Computed values

Cs6Na2Pb7Sb (space group No. 1) (pair in the far arrangement) was studied in hybrid DFT (HSE06) (remark: doubtful: it includes the strain energy of another functional's geometry), where its E(pair) − E(isolated defects) equals 0.040 eV. Within DFT (PBEsol), KCd2Zn2As3 (space group R-3m) is found to have a compression modulus of 42 GPa. Within DFT (r2SCAN), LaHfNbN3 (space group No. 11) is found to have an electronic DOS in a window of about ±0.4 eV centered on the Fermi energy of 0.312 states/eV per atom. Sc4AlInSi4 (space group No. 83) was studied in WC, where its electronic DOS in a window of about ±0.4 eV centered on the Fermi energy equals 0.412 states/eV per atom. A (001)-oriented surface of tellurium (Te) (space group No. 221) (6.5 Å thick layer) was studied in DFT (r2SCAN), where its γ_surf equals 0.3 J/m^2. Within DFT (r2SCAN), CsKTe3 (space group Cmc21) is found to have a CBM effective mass of 0.50 m_0. A (010)-oriented surface of Mg6SSe5 (space group No. 12) (17.2 Å thick layer) was studied in hybrid DFT (HSE06), where its nearest-neighbor distance averaged over all atoms equals 2.626 Å, its extent of the slab's atomic coordinates along the surface normal equals 15.55 Å and its smallest interatomic separation equals 2.466 Å. A (11-20)-oriented surface of VCo2NiSi5 (space group No. 156) (5.6 Å thick layer) was studied in hybrid DFT (HSE06), where its calculated band-gap energy equals 0.0 eV. The (010) surface of MgY2Te4 (space group C2/m) (10.6 Å film) was studied in rSCAN, where its electron affinity χ equals 3.9 eV. The Li_{Ti} defect in tetragonal perovskite lead titanate (1/6 substitution) was studied in DFT (PBEsol), where its substitution energy equals 7.9 eV. The Pd_{Ti} defect in rock-salt titanium nitride (doped with 3.7% palladium) was studied in DFT (r2SCAN) (remark: doubtful: the cells may differ in a second way, such as a distortion that only some of them made, so their differences needn't come from the stated change), where its average distance from the impurity site to the 6 nearest atoms equals 2.311 Å. Within PBEsol+SOC, a (101)-oriented surface of rutile vanadium dioxide (4.8 Å thick layer) is found to have a magnetic moment per atom of 0.3 μB/atom. The neutral H_{i} defect in Ta2MoVS8 (space group No. 25) (24-atom host supercell, chemical potentials taken from the elemental phases) was studied in rVV10, where its defect formation energy equals -0.1 eV. Mn6Fe2Co (space group No. 71) was studied in PET-OMat-S (machine-learned potential), where its E_form equals 0.1 eV/atom. Within DFT (r2SCAN), the Cr_{Cu} defect in Cu2NiZnTe4 (space group No. 121) (1/8 substitution) (remark: doubtful) is found to have an average distance from the impurity site to the 4 nearest atoms of 2.643 Å. A (11-20)-oriented surface of LiMnIrO6 (space group No. 149) (5.0 Å thick layer) was studied in DFT (r2SCAN), where its nearest-neighbor distance averaged over all atoms equals 1.765 Å, its extent of the slab's atomic coordinates along the surface normal equals 5.999 Å and its smallest interatomic separation equals 1.623 Å. LaPd2Al4Si (space group No. 129) was studied in DFT (PBEsol), where its electronic DOS in a window of about ±0.4 eV centered on the Fermi energy equals 0.362 states/eV per atom. A (100)-oriented surface of BaRuIrAs2 (space group No. 119) (8.2 Å thick layer) was studied in DFT (r2SCAN), where its nearest-neighbor distance averaged over all atoms equals 2.582 Å, its extent of the slab's atomic coordinates along the surface normal equals 7.136 Å and its smallest interatomic separation equals 2.366 Å. Cu2IrBr6 (space group R-3) was studied in r2SCAN+D3(BJ)-ATM, where its electronic DOS in a window of about ±0.4 eV centered on the Fermi energy equals 0.644 states/eV per atom, its spin polarization near the Fermi level equals -64.22 % and its largest local magnetic moment (spin contribution) equals 0.285 μB. A (010)-oriented surface of HfTiMo2N4 (space group No. 12) (7.2 Å thick layer) was studied in r2SCAN+rVV10, where its γ_surf equals 2.8 J/m^2. The Cr_{Si} defect in L12 trinickel silicide (1/8 substitution) was studied in DFT (PBEsol), where its substitution energy equals 2.4 eV. Co7Cu3 (space group No. 187) was studied in DFT (PBEsol), where its unit-cell edge length a equals 2.459 Å and its cell length c equals 20.37 Å. The Hf_{Mo} defect in V2MoCr (space group No. 225) (1/8 substitution) was studied in DFT (PBEsol), where its electronic DOS in a window of about ±0.4 eV centered on the Fermi energy equals 1.045 states/eV per atom. Within MGGAC, a (11-20)-oriented surface of Zr3Ta2AlC2 (space group No. 156) (6.3 Å thick layer) is found to have a calculated band-gap energy of 0.0 eV.